Calculated properties

crystal; space group; theory; bulk modulus B [GPa]
Sr4Al6WO16; I-43m; r²SCAN; 86
TiV2Fe; Immm; r²SCAN; 199
Ba8SrPd4; C2/m; r²SCAN; 16
YCoRuSi2; I-4m2; r²SCAN; 159
Sr2Cu2ZnO2S2; I4/mmm; r²SCAN; 88
MnSiN2; Pna21; r²SCAN; 193
Ca2SbAs2; P4/mbm; r²SCAN+rVV10; 56
Cs2Al2Sb2O7; P-3m1; r²SCAN; 46